crystal, space group, case, method, result
HfFe4Zr, F-43m, on the lattice of HfFe4Pd, DFT-LDA, calculated band gap 0.0 eV
orthorhombic PdO2F, "C2221, orthorhombic", -, r2SCAN meta-GGA, density of states within about 0.2 eV of the Fermi level 0.460 states/eV per atom